- cubic Fe3O4, 20 GPa: r2SCAN density of states within about 0.4 eV of the Fermi level 0.413 states/eV per atom, spin polarisation near the Fermi level -97.28 %
- CaZnOS (space group P63mc): r2SCAN (remark: without LO-TO splitting) top optical phonon 621 cm-1
- CuGaTe2 (space group P-4m2, tetragonal): mBEEF (remark: doubtful: the gap is so narrow that the bands may be crossed or inverted) calculated band gap 0.1 eV; vs observed: CuGaTe2 (chalcopyrite, I-42d): band gap = 1.24 eV
- LiIn2SbTe2 (space group I-4m2, tetragonal), +1.5% (110) biaxial strain, out-of-plane dimension fixed: RS-DDH calculated smallest direct gap 0.997 eV
- LiScPtSn (space group F-43m, cubic): TPSS mean electron mass 1.49 m_e
- Ca3AlO (space group Pm-3m, cubic), +1% uniaxial deformation along [110]: SOGGA lowest optical phonon at the zone centre (negative if imaginary) 147.6 cm⁻¹
- LaPdGe (space group P63/mmc, hexagonal): r2SCAN resistivity times mean free path, ρλ (along c) 24.35 10⁻¹⁶ Ω m²
- CsMgZn3P3 (space group Pmm2, orthorhombic): HSE06 energy of formation -0.5 eV/atom